Calculated properties

transition-state theory with Eckart tunneling on PW6B95-D3(BJ)//ωB97X-D3(BJ) gives the gas-phase abstraction by O from Cu(N,N'-dimethylacetamidinate), giving Cu(CH3NC(CH3)NCH2) + OH (Me-amd: N,N'-dimethylacetamidinate) (remark: not checked against measurements; in ωB97M-V at 300 °C it's limited by collisions, so only an upper bound; overstated, as the saddle lies below the reactants; the pair may be trapped as a complex) a log10 of the rate constant in cm³ molecule⁻¹ s⁻¹ (100 °C, high-pressure limit) of -9.2, a log10 of the rate constant in cm³ molecule⁻¹ s⁻¹ (200 °C, high-pressure limit) of -9.2, a log10 of the rate constant in cm³ molecule⁻¹ s⁻¹ (300 °C, high-pressure limit) of -9.1 and a log10 of the rate constant in cm³ molecule⁻¹ s⁻¹ (400 °C, high-pressure limit) of -9.1.

transition-state theory with Eckart tunneling on CCSD(T)//ωB97X-D3(BJ) predicts that the gas-phase proton-transfer reaction ZrCl4 + CH3SH → Zr(CH3S)Cl3 + HCl (remark: the same calculation in ωB97M-V missed its lab check on rates; its basis overbinds saddles with such heavy atoms, so the barrier is probably too low) has a log10 of the rate constant in cm³ molecule⁻¹ s⁻¹ (100 °C, high-pressure limit) of -22.2, a log10 of the rate constant in cm³ molecule⁻¹ s⁻¹ (200 °C, high-pressure limit) of -20.3, a log10 of the rate constant in cm³ molecule⁻¹ s⁻¹ (300 °C, high-pressure limit) of -19.1 and a log10 of the rate constant in cm³ molecule⁻¹ s⁻¹ (400 °C, high-pressure limit) of -18.2.

transition-state theory with Eckart tunneling on r²SCAN-D4//ωB97X-D3(BJ) gives the gas-phase protolysis Ir(acac)(CO)2 + CH3SH → Ir(CH3S)(CO)2 + Hacac (Hacac: acetylacetone (enol), acac: acetylacetonate) (remark: the same calculation in ωB97M-V missed its lab check on rates; in ωB97M-V at 300 °C it's limited by the products' separation, so only an upper bound; part of the path wasn't followed, so the barrier may be higher) a log10 of the rate constant in cm³ molecule⁻¹ s⁻¹ (100 °C, high-pressure limit) of -22.5, a log10 of the rate constant in cm³ molecule⁻¹ s⁻¹ (200 °C, high-pressure limit) of -19.5, a log10 of the rate constant in cm³ molecule⁻¹ s⁻¹ (300 °C, high-pressure limit) of -17.5 and a log10 of the rate constant in cm³ molecule⁻¹ s⁻¹ (400 °C, high-pressure limit) of -16.2.

transition-state theory with Eckart tunneling on PBE0-D3(BJ)//ωB97X-D3(BJ) predicts that the gas-phase proton-transfer reaction NbF2I3 + HI → NbFI4 + HF (remark: the same calculation in ωB97M-V missed its lab check on rates) has a log10 of the rate constant in cm³ molecule⁻¹ s⁻¹ (100 °C, high-pressure limit) of -19.8, a log10 of the rate constant in cm³ molecule⁻¹ s⁻¹ (200 °C, high-pressure limit) of -18.5, a log10 of the rate constant in cm³ molecule⁻¹ s⁻¹ (300 °C, high-pressure limit) of -17.6 and a log10 of the rate constant in cm³ molecule⁻¹ s⁻¹ (400 °C, high-pressure limit) of -17.0.

transition-state theory with Eckart tunneling on PW6B95-D3(BJ)//ωB97X-D3(BJ) predicts that the gas-phase protolysis Pt(CH3O)(MeCp)(CH3)2 + CH3OH → Pt(CH3O)2(MeCp)(CH3) + CH4 (remark: the same calculation in ωB97M-V missed its lab check on rates; part of the path wasn't followed, so the barrier may be higher) has a log10 of the rate constant in cm³ molecule⁻¹ s⁻¹ (100 °C, high-pressure limit) of -37.7, a log10 of the rate constant in cm³ molecule⁻¹ s⁻¹ (200 °C, high-pressure limit) of -32.8, a log10 of the rate constant in cm³ molecule⁻¹ s⁻¹ (300 °C, high-pressure limit) of -29.6 and a log10 of the rate constant in cm³ molecule⁻¹ s⁻¹ (400 °C, high-pressure limit) of -27.3.

transition-state theory with Eckart tunneling on ωB97M-V//ωB97X-D3(BJ) gives the gas-phase ligand exchange GeH4 + Al(C2H5)3 → GeH3CH2CH3 + AlH(C2H5)2 (remark: not checked against measurements) a log10 of the rate constant in cm³ molecule⁻¹ s⁻¹ (100 °C, high-pressure limit) of -29.9, a log10 of the rate constant in cm³ molecule⁻¹ s⁻¹ (200 °C, high-pressure limit) of -26.6, a log10 of the rate constant in cm³ molecule⁻¹ s⁻¹ (300 °C, high-pressure limit) of -24.4 and a log10 of the rate constant in cm³ molecule⁻¹ s⁻¹ (400 °C, high-pressure limit) of -22.8.

transition-state theory with Eckart tunneling on r²SCAN-D4//ωB97X-D3(BJ) predicts that the gas-phase insertion NbH3Cp2 + SiF2 → NbH2(SiHF2)Cp2 (remark: the same calculation in ωB97M-V missed its lab check on rates; overstated, as the saddle lies below the reactants; may be far slower at low pressure) has a log10 of the rate constant in cm³ molecule⁻¹ s⁻¹ (100 °C, high-pressure limit) of -11.5, a log10 of the rate constant in cm³ molecule⁻¹ s⁻¹ (200 °C, high-pressure limit) of -12.2, a log10 of the rate constant in cm³ molecule⁻¹ s⁻¹ (300 °C, high-pressure limit) of -12.7 and a log10 of the rate constant in cm³ molecule⁻¹ s⁻¹ (400 °C, high-pressure limit) of -13.0.

transition-state theory with Eckart tunneling on PW6B95-D3(BJ)//ωB97X-D3(BJ) gives the gas-phase proton-transfer reaction Si(OCH3)4 + CH3SH → Si(OCH3)3(SCH3) + CH3OH (remark: the same calculation in ωB97M-V missed its lab check on rates) a log10 of the rate constant in cm³ molecule⁻¹ s⁻¹ (100 °C, high-pressure limit) of -33.2, a log10 of the rate constant in cm³ molecule⁻¹ s⁻¹ (200 °C, high-pressure limit) of -29.4, a log10 of the rate constant in cm³ molecule⁻¹ s⁻¹ (300 °C, high-pressure limit) of -26.8 and a log10 of the rate constant in cm³ molecule⁻¹ s⁻¹ (400 °C, high-pressure limit) of -25.0.

transition-state theory with Eckart tunneling on ωB97M-V//ωB97X-D3(BJ) gives the gas-phase ligand exchange via proton transfer MoBr4 + CH3CH(CH3)OH → Mo(CH3CH(CH3)O)Br3 + HBr (remark: this method missed its lab check on rates) a log10 of the rate constant in cm³ molecule⁻¹ s⁻¹ (100 °C, high-pressure limit) of -14.6, a log10 of the rate constant in cm³ molecule⁻¹ s⁻¹ (200 °C, high-pressure limit) of -14.6, a log10 of the rate constant in cm³ molecule⁻¹ s⁻¹ (300 °C, high-pressure limit) of -14.6 and a log10 of the rate constant in cm³ molecule⁻¹ s⁻¹ (400 °C, high-pressure limit) of -14.6.

transition-state theory with Eckart tunneling on PW6B95-D3(BJ)//ωB97X-D3(BJ) predicts that the gas-phase abstraction by H from Al(N(CH3)2)3, giving Al(CH3NCH2)(N(CH3)2)2 + H2 has a log10 of the rate constant in cm³ molecule⁻¹ s⁻¹ (100 °C, high-pressure limit) of -10.6, a log10 of the rate constant in cm³ molecule⁻¹ s⁻¹ (200 °C, high-pressure limit) of -10.4, a log10 of the rate constant in cm³ molecule⁻¹ s⁻¹ (300 °C, high-pressure limit) of -10.3 and a log10 of the rate constant in cm³ molecule⁻¹ s⁻¹ (400 °C, high-pressure limit) of -10.2.

transition-state theory with Eckart tunneling on r²SCAN-D4//ωB97X-D3(BJ) gives the gas-phase protolysis In(CH3)(NH2)2 + NH3 → In(NH2)3 + CH4 (remark: the same calculation in ωB97M-V missed its lab check on rates) a log10 of the rate constant in cm³ molecule⁻¹ s⁻¹ (100 °C, high-pressure limit) of -25.0, a log10 of the rate constant in cm³ molecule⁻¹ s⁻¹ (200 °C, high-pressure limit) of -22.8, a log10 of the rate constant in cm³ molecule⁻¹ s⁻¹ (300 °C, high-pressure limit) of -21.2 and a log10 of the rate constant in cm³ molecule⁻¹ s⁻¹ (400 °C, high-pressure limit) of -20.0.

transition-state theory with Eckart tunneling on r²SCAN-D4//ωB97X-D3(BJ) gives the gas-phase insertion reaction of SiF2 with GeH4 giving GeH3SiHF2 (remark: the same calculation in ωB97M-V missed its lab check on rates; may be far slower at low pressure) a log10 of the rate constant in cm³ molecule⁻¹ s⁻¹ (100 °C, high-pressure limit) of -27.6, a log10 of the rate constant in cm³ molecule⁻¹ s⁻¹ (200 °C, high-pressure limit) of -24.4, a log10 of the rate constant in cm³ molecule⁻¹ s⁻¹ (300 °C, high-pressure limit) of -22.3 and a log10 of the rate constant in cm³ molecule⁻¹ s⁻¹ (400 °C, high-pressure limit) of -20.8.